Simulation summary

We ran r2SCAN+rVV10 on free-standing 2H-MoSe2 ML with W at one Mo site and an H atom adsorbed beside it (remark: the same atoms are lower as another defect; not checked against measurements) and found that its formation energy when neutral (from bcc W, H2 gas and bcc Mo) is 2.14 eV.

When an adatom of Ni on free-standing pentagonal monolayer PdSe2 is calculated with HSE (remark: depends on the cell's size; a hybrid suits the metal reservoir poorly; not checked against measurements), the E^f[D^0] with fcc Ni as the Ni reservoir is 0.70 eV.

When Sb on W's site in free-standing monolayer 2H-WSe2 is calculated with rev-vdW-DF2 (remark: a lower bound, as the guest's own compounds aren't counted; not checked against measurements), the neutral defect formation energy under W-rich conditions, with μ_Sb referenced to solid Sb is 4.47 eV and the neutral defect formation energy under Se-rich conditions, with μ_Sb referenced to solid Sb is 2.99 eV.

When substitutional defect Br_Se in an unsupported GaSe sheet one monolayer thick is calculated with rev-vdW-DF2 (remark: a lower bound, as the guest's own compounds aren't counted; not checked against measurements), the neutral defect formation energy under Ga-rich conditions, with μ_Br referenced to solid Br is 0.21 eV and the neutral defect formation energy under Se-rich conditions, with μ_Br referenced to solid Br is 1.27 eV.

When isolated bismuth adatom on an unsupported 2H-WS2 monolayer is calculated with rev-vdW-DF2 (remark: not checked against measurements), the ΔE_f (q = 0, solid Bi reference) is 2.45 eV.

We ran rev-vdW-DF2 on a single bismuth atom adsorbed on a suspended InSe monolayer (remark: not checked against measurements) and found that its ΔE_f (q = 0, solid Bi reference) is 2.39 eV.

We ran HSE on Te_S in free-standing monolayer 1T-HfS2 (remark: a lower bound, as the guest's own compounds aren't counted; not checked against measurements) and found that its neutral defect formation energy under Hf-rich conditions, with μ_Te referenced to solid Te is -1.45 eV and its neutral defect formation energy under S-rich conditions, with μ_Te referenced to solid Te is 1.21 eV.

When S_Zr in free-standing monolayer 1T-ZrS2 is calculated with r2SCAN+rVV10 (remark: not checked against measurements), the formation energy when neutral (from α-S and hcp Zr) is 6.95 eV, the neutral-state formation energy at the Zr-rich chemical potential limit is 9.55 eV and the neutral-state formation energy at the S-rich chemical potential limit is 1.76 eV.

We ran r2SCAN+rVV10 on Cl on Se's site in free-standing monolayer 1T-PtSe2 (remark: not checked against measurements) and found that its E_f(q = 0), Cl2 gas and solid Se references is 0.30 eV.

When free-standing Janus MoSSe ML (2H) containing O at one Se site is calculated with HSE (remark: not checked against measurements), the E_f(q = 0), O2 gas and solid Se references is -1.42 eV.

We ran r2SCAN+rVV10 on the CH-on-Te defect in unsupported monolayer GaTe (remark: not checked against measurements) and found that its formation energy when neutral (from graphite, H2 gas and solid Te) is 2.43 eV.

We ran HSE on Bi_Mo in free-standing monolayer 2H-MoS2 (remark: not checked against measurements) and found that its formation energy when neutral (from solid Bi and bcc Mo) is 6.98 eV.

When interstitial N inside the layer in free-standing monolayer ZrNCl (β) is calculated with rev-vdW-DF2 (remark: not checked against measurements), the ΔH_f(q = 0) vs N2 gas is 3.39 eV.

When a single hydrogen atom adsorbed on a suspended GaS monolayer is calculated with rev-vdW-DF2 (remark: the same atoms are lower as another defect; not checked against measurements), the ΔH_f(q = 0) vs H2 gas is 1.78 eV.

We ran r2SCAN+rVV10 on Ti_Hf in free-standing monolayer 1T-HfSe2 (remark: a lower bound, as the guest's own compounds aren't counted; not checked against measurements) and found that its neutral defect formation energy under Hf-rich conditions, with μ_Ti referenced to hcp Ti is 0.86 eV and its neutral defect formation energy under Se-rich conditions, with μ_Ti referenced to hcp Ti is -3.54 eV.

We ran HSE on freestanding 1T-SnS2 monolayer with one Ni adatom (remark: a hybrid suits the metal reservoir poorly; not checked against measurements) and found that its E^f[D^0] with fcc Ni as the Ni reservoir is 0.33 eV.

We ran rev-vdW-DF2 on the O adatom on free-standing monolayer SnSe (puckered) (remark: the same atoms are lower as another defect; depends on the cell's size; not checked against measurements) and found that its ΔH_f(q = 0) vs O2 gas is -0.66 eV.

We ran r2SCAN+rVV10 on interstitial N inside the layer in free-standing monolayer MoSi2N4 (remark: the same atoms are lower as another defect; not checked against measurements) and found that its ΔH_f(q = 0) vs N2 gas is 5.87 eV.

We ran r2SCAN+rVV10 on Co_Te in free-standing monolayer 2H-MoTe2 (remark: not checked against measurements) and found that its formation energy when neutral (from hcp Co and solid Te) is 3.25 eV.

When tin interstitial embedded in the layer of an unsupported 1T-SnSe2 monolayer is calculated with rev-vdW-DF2 (remark: depends on the cell's size; a carrier spreads over the cell; the same atoms are lower as another defect; not checked against measurements), the neutral-defect formation energy with μ_Sn from α-Sn is 0.33 eV, the neutral-state formation energy at the Sn-rich chemical potential limit is 0.33 eV and the neutral-state formation energy at the Se-rich chemical potential limit is 1.14 eV.

When Si on B's site beside a vacancy of N in free-standing monolayer h-BN is calculated with r2SCAN+rVV10 (remark: not checked against measurements), the formation energy when neutral (from diamond-structure Si, α-B and N2 gas) is 7.48 eV.